At the GGA-PBEsol level, Ga4Al3As3Sb4 (space group R3m) (on the lattice of Ga4Al3P3Sb4) (remark: without LO-TO splitting) shows a highest Γ-point phonon frequency of 377 1/cm. At the PET-OMAD-S (machine-learned potential) level, MgNbGa2 (space group P4/mmm) (remark: without LO-TO splitting) shows a highest Γ-point phonon frequency of 303 1/cm. At the MACE-MPA-0 (machine-learned potential) level, ordered Ca5Mg0.5Cd0.5 (space group I4/mmm) (remark: without LO-TO splitting) shows a highest Γ-point phonon frequency of 187 1/cm. At the r²SCAN level, the Hf-Mn-Ir compound Hf2Mn3Ir (space group R-3m) (remark: not the ground state; without LO-TO splitting) shows a highest Γ-point phonon frequency of 367 1/cm. According to GGA-PBEsol, NaCuHgSnSe4 (space group I-4) (-2.4% biaxial strain in the (110) plane) (remark: without LO-TO splitting) has a highest Γ-point phonon frequency of 238 1/cm. According to PET-OMAD-S+D3(BJ) (machine-learned potential), rutile SnO2 (space group P42/mnm) (remark: without LO-TO splitting) has a highest Γ-point phonon frequency of 741 1/cm. When SnO2 (P42/mnm) is measured, the highest zone-centre phonon is 782 cm⁻¹ (rutile, single crystal, B2g). At the r²SCAN level, potassium magnesium antimonide (KMg4Sb3) (space group R-3m) (+1% biaxial strain in the (0001) plane) (remark: without LO-TO splitting) shows a highest Γ-point phonon frequency of 309 1/cm. At the MACE-MPA-0 (machine-learned potential) level, tantalum molybdenum nitride (TaMoN) (space group P4/nmm) (remark: without LO-TO splitting) shows a highest Γ-point phonon frequency of 380 1/cm. According to rVV10, La2ScSbTe6 (space group Cm) (remark: without LO-TO splitting) has a highest Γ-point phonon frequency of 200 1/cm. At the GGA-PBEsol level, the Sr-Ti-Pt-Al compound SrTiPt2Al (space group I-4m2) (remark: without LO-TO splitting) shows a highest Γ-point phonon frequency of 309 1/cm. According to rVV10, GeSb2Se4 (space group R-3m) (at 1.5 GPa) (remark: without LO-TO splitting) has a highest Γ-point phonon frequency of 198 1/cm. According to HSE, VInAsF6 (space group P3) (remark: without LO-TO splitting) has a highest Γ-point phonon frequency of 590 1/cm.